DFT results

Q: What does vdW-DF give for Co4ZnAl5 (P4/mmm)?
A: The calculated band gap E_g is 0.00 eV.

Task: estimate the r2SCAN result for Hf2ZrC2N (Cm).
Answer: calculated band gap E_g 0.00 eV

Q: What does HSE06 give for a (10-11)-oriented surface of Ta6Zn7 (R-3m) (d_slab = 12.8 Å)?
A: The calculated band gap E_g is 0.00 eV.

Q: What does PBEsol give for a (110)-oriented surface of NbMnFeAl (F-43m) (d_slab = 10.4 Å)?
A: The calculated band gap E_g is 0.00 eV.

Q: What does HSE06 give for a (10-10)-oriented surface of TaMoAs2 (P-3m1) (d_slab = 11.5 Å)?
A: The calculated band gap E_g is 0.00 eV.

Task: estimate the HSE12s result for a (010)-oriented surface of PdTeSe (P21/m) (d_slab = 7.8 Å).
Answer: calculated band gap E_g 0.00 eV

Q: What does r²SCAN+D3(BJ) give for NpO2F2 (R-3m)?
A: The calculated band gap E_g is 0.92 eV.

Task: estimate the PBEsol result for a (110)-oriented surface of TiNb2Sn (F-43m) (d_slab = 4.6 Å).
Answer: calculated band gap E_g 0.00 eV

Q: What does DD-PBE0 give for GaSI (Pmn21)?
A: The calculated band gap E_g is 2.42 eV.

Task: estimate the HSE06 result for a (101)-oriented surface of Ta5W4Pd (P4/mmm) (d_slab = 12.7 Å).
Answer: calculated band gap E_g 0.00 eV

Task: estimate the rVV10 result for a sheet of ZrSn2S2Se4 (Cm) (2 layers).
Answer: calculated band gap E_g 0.18 eV

Task: estimate the r2SCAN result for the (010) surface of Ru2Co3Ni2 (Cm) (3.6 Å film).
Answer: calculated band gap E_g 0.00 eV